Task: estimate the hybrid DFT (HSE06) result for Mn substituting for Ti in L12 TiIr3 (Pm-3m) (1 in 8).
Answer: N(E) within ~0.4 eV of EF 0.580 states/eV per atom, spin polarisation of the electronic states near the Fermi level 11.52 %, total spin moment ms of the cell 2.841 Bohr magnetons and maximum local spin moment 4.085 Bohr magnetons